- Ru at the Σ5 [001] symmetric tilt grain boundary with (310) boundary plane in fcc Cu, sitting substitutionally on Cu positions, solute excess counted as 2.47 solute atoms per nm²: DFT (PBEsol) (remark: the functionals differ on the solute's moment) magnetic moment of the Ru solute 0.00 μB